Computed values

fluorite calcium fluoride, point defect Si<sub>F</sub>; r2SCAN; distance from the Si atom to its nearest neighbour, Ca (charge -2): 2.55 Å; displacement of the Si atom from the lattice site (charge -2): 1.03 Å; distance from the Si atom to its nearest neighbour, Ca (charge -3): 2.63 Å; displacement of the Si atom from the lattice site (charge -3): 1.05 Å